compound	symmetry	case	functional	result
Ti3Ir2Zn3	P-62m	(10-10) surface, 12.0 Å film	rev-vdW-DF2	work function 4.33 eV
(001)-oriented Pt₂Ni surface	I4₁/amd, tetragonal	22.8 Å film	r2SCAN	work function 5.39 eV
Co3Ga2Al	P4/mmm	(110) surface, 6.0 Å film	HSE06	density of states within about 0.2 eV of the Fermi level 0.367 states/eV per atom
Ta₂RuPdSn₂	I-42d, tetragonal	-	PBEsol	shear modulus (Hill average) 68.78 GPa; Young's modulus (Hill average) 182.2 GPa; elastic constant C11 252.7 GPa; elastic constant C12 131.8 GPa; elastic constant C13 132.5 GPa; elastic constant C33 256.1 GPa